{"formula": "Mg2Hg4Se5S", "sg": "Cm", "case": "+0.75% biaxial strain in the (100) plane", "xc": "ωB97X", "calculated smallest direct gap [eV]": 5.296}